{"formula": "NiAl", "sg": "#221", "case": "lanthanum diffusion by exchange with a vacancy, substituting for Ni, as a complex with a vacant Ni site", "xc": "r2SCAN", "La magnetic moment at the saddle point [μ_B]": 0, "relaxation volume ΔV_rel at the transition state [Å3]": 27.2, "minimum La-Ni distance at the transition state [angstrom]": 2.55, "minimum La-Al distance at the transition state [angstrom]": 2.78}